Task: estimate the ωB97X-D3(BJ) result for the gas-phase ligand exchange IrCp(CO)2 + Al(CH3)3 → Ir(CH3)(CO)2 + Al(CH3)2Cp.
Answer: molar entropy of the transition structure for elementary step 1 of 2 on the singlet PES relative to the separated reactants (298 K, 1 bar) -188.0 J/(mol K) and ΔZPE‡ relative to separated reactants (singlet path, step 1 of 2) 3.7 kJ mol⁻¹

Q: What does ωB97X-D3(BJ) give for the gas-phase addition MoOF4 + BCl3 → Mo(BCl2O)ClF4?
A: The molar entropy of the transition structure for elementary step 2 of 2 on the singlet PES relative to the separated reactants (298 K, 1 bar) is -172.6 J/(mol K) and the ΔZPE‡ relative to separated reactants (singlet path, step 2 of 2) is 3.2 kJ mol⁻¹.

Q: What does ωB97X-D3(BJ) give for the gas-phase silylation Pt(CH3)2(cod) + SiH4 → Pt(SiH3)(CH3)(cod) + CH4 (cod: 1,5-cyclooctadiene)?
A: The molar entropy of the transition structure for elementary step 2 of 2 on the singlet PES relative to the separated reactants (298 K, 1 bar) is -153.2 J/(mol K) and the ΔZPE‡ relative to separated reactants (singlet path, step 2 of 2) is 8.4 kJ mol⁻¹.

Task: estimate the ωB97X-D3(BJ) result for the homogeneous gas-phase protolytic reaction between IrF6 and HI producing IrF5I and HF.
Answer: transition-state entropy at 298 K and 1 bar (relative to the separated reactants, quartet path, step 1 of 2) -103.7 J/(mol K) and zero-point contribution to the transition-state enthalpy (relative to the separated reactants, quartet path, step 1 of 2) 0.3 kJ/mol

Q: What does ωB97X-D3(BJ) give for the gas-phase reaction Hf(CH3O)3Cp + Si(NH2)4 → Hf(CH3O)3(NH2) + Si(NH2)3(cyclo[CHCHCHCHCH]) (second reactant: a molecular model of an amino group; surface modeled: silicon nitride) (remark: another of the model's groups binds in the highest saddle, which may lie too low)?
A: The molar entropy of the transition structure for elementary step 2 of 2 on the singlet PES relative to the separated reactants (298 K, 1 bar) is -192.2 J/(mol K) and the ΔZPE‡ relative to separated reactants (singlet path, step 2 of 2) is -0.6 kJ mol⁻¹.

Task: estimate the ωB97X-D3(BJ) result for the gas-phase reaction HfCpCl3 + SiH3OSiOSiH3 → Hf(SiCl(OSiH3)2)CpCl2 (second reactant: a molecular model of a twofold Si, which is a silylene; surface modeled: silica) (remark: another of the model's groups binds in the highest saddle, which may lie too low).
Answer: molar entropy of the transition structure for elementary step 1 of 2 on the singlet PES relative to the separated reactants (298 K, 1 bar) -232.3 J/(mol K) and ΔZPE‡ relative to separated reactants (singlet path, step 1 of 2) 6.5 kJ mol⁻¹

Task: estimate the ωB97X-D3(BJ) result for the gas-phase ligand exchange Cu(acac)2 + AlH3 → CuH(acac) + AlH2(acac) (acac: acetylacetonate).
Answer: transition-state entropy at 298 K and 1 bar (relative to the separated reactants, doublet path, step 1 of 2) -155.6 J/(mol K) and zero-point contribution to the transition-state enthalpy (relative to the separated reactants, doublet path, step 1 of 2) 10.1 kJ/mol

Q: What does ωB97X-D3(BJ) give for the gas-phase silylation RhCp(CO)2 + SiH4 → Rh(SiH3)(CO)2 + CpH?
A: The molar entropy of the transition structure for elementary step 2 of 2 on the singlet PES relative to the separated reactants (298 K, 1 bar) is -136.5 J/(mol K) and the ΔZPE‡ relative to separated reactants (singlet path, step 2 of 2) is -1.7 kJ mol⁻¹.

Task: estimate the ωB97X-D3(BJ) result for the gas-phase ligand exchange Ti(N(CH3)2)4 + BH3 → TiH(N(CH3)2)3 + BH2N(CH3)2.
Answer: molar entropy of the transition structure for elementary step 2 of 2 on the singlet PES relative to the separated reactants (298 K, 1 bar) -160.3 J/(mol K) and ΔZPE‡ relative to separated reactants (singlet path, step 2 of 2) 13.6 kJ mol⁻¹

Task: estimate the ωB97X-D3(BJ) result for the homogeneous gas-phase protolytic reaction between TaI5 and N2H4 producing Ta(NH2NH)I4 and HI.
Answer: molar entropy of the transition structure for elementary step 1 of 2 on the singlet PES relative to the separated reactants (298 K, 1 bar) -197.2 J/(mol K) and ΔZPE‡ relative to separated reactants (singlet path, step 1 of 2) 8.0 kJ mol⁻¹

Q: What does ωB97X-D3(BJ) give for the homogeneous gas-phase silylation step PtCl2(CO)2 + Si2H6 → Pt(SiH3)Cl(CO)2 + SiH3Cl?
A: The molar entropy of the transition structure for elementary step 2 of 2 on the singlet PES relative to the separated reactants (298 K, 1 bar) is -163.4 J/(mol K) and the ΔZPE‡ relative to separated reactants (singlet path, step 2 of 2) is 7.3 kJ mol⁻¹.

Q: What does ωB97X-D3(BJ) give for gas-phase ligand exchange between Ni(CH2CHCH2)Cp and AlH(CH3)2 to form NiHCp and Al(CH2CHCH2)(CH3)2 (remark: spin-contaminated)?
A: The molar entropy of the transition structure for elementary step 1 of 2 on the singlet PES relative to the separated reactants (298 K, 1 bar) is -179.1 J/(mol K) and the ΔZPE‡ relative to separated reactants (singlet path, step 1 of 2) is 3.1 kJ mol⁻¹.